Ruddlesden–Popper Sr3Ti2O7
functional: mTASK
theoretical band gap: 3.01 eV
expt.: band gap = 3.2 eV (layered perovskite)

tetragonal Zr6IrPd intermetallic (space group I4/mmm)
functional: r2SCAN
density of states within about 0.2 eV of the Fermi level: 0.862 states/eV per atom

trigonal Ca2CoO3 (calcium cobalt oxide) (space group P-3m1), on the lattice of Ca2MnO3
functional: r2SCAN
remark: doubtful: the run may have ended in a false, metastable or unconverged electronic or spin state; without LO-TO splitting
highest zone-center phonon frequency: 499 cm⁻¹

tetragonal zircon bismuth vanadium tetraoxide, -0.8% uniaxial strain along [100]
functional: PBEsol
energy relative to the unstrained cell: 0.494 meV/atom
uniaxial stress, positive in tension: -1.406 GPa

tetragonal CsCaAs (cesium calcium arsenide) (space group P4/nmm)
functional: optB88-vdW
mean electron effective mass: 0.22 electron masses

orthorhombic Cu2Au intermetallic (space group Cmcm)
functional: LDA
volume: 13.0 Å³ per atom

tetragonal Co3CuAl2 intermetallic (space group P4mm)
functional: PBEsol
lattice constant a: 2.793 Å
lattice constant c: 8.744 Å
density: 7.166 g/cm³
mean distance to the nearest neighbour: 2.425 Å
mean distance from Cu to its 14 nearest neighbours: 2.635 Å

orthorhombic Y2Pt2Zn intermetallic (space group Immm)
functional: HSE06
density of states within about 0.2 eV of the Fermi level: 0.511 states/eV per atom

tetragonal AgCuSc2Se4 (silver copper scandium selenide) (space group I-42m), -0.75% uniaxial strain along [001]
functional: PBEsol
mean electronic relative permittivity: 8.408
long-wavelength refractive index (mean over directions): 2.900

monoclinic Na2SrBr4 (sodium strontium bromide) (space group C2/m)
functional: MN15-L
mean electron effective mass: 0.40 electron masses

monoclinic ordered Ta0.5Nb0.5PtS3Se (space group Cm)
functional: LDA
remark: doubtful: it includes the strain energy of another functional's geometry
formation energy: -0.70 eV per atom

triclinic Zr3CuAu2Ga3Sn3 (space group P-1), -2% biaxial strain in the (010) plane
functional: r2SCAN
longest distance from Au to its first shell of neighbours: 3.104 Å
strain normal to the (010) plane: 2.445 %

trigonal CsLiCdO2 (cesium lithium cadmium oxide) (space group P3m1)
functional: MACE-MPA-0 (machine-learned potential)
shear modulus (Hill average): 24.86 GPa
Young's modulus (Hill average): 64.34 GPa
elastic constant C11: 77.70 GPa
elastic constant C12: 28.82 GPa
elastic constant C13: 38.21 GPa
elastic constant C33: 113.8 GPa

monoclinic diarsenic tritelluride, -2% biaxial strain in the (001) plane
functional: HSE06+D3
lowest optical phonon at the zone centre (negative if imaginary): 37.59 cm⁻¹

ScAg3As2O8 (space group C2/m), +3% uniaxial strain along [010], other dimensions held
functional: r2SCAN+D3(BJ)-ATM+SOC
energy relative to the unstrained cell: 5.739 meV/atom
uniaxial stress, positive in tension: 4.521 GPa

hexagonal HfPtZn intermetallic (space group P-62m)
functional: PBEsol
volume: 16.7 Å³ per atom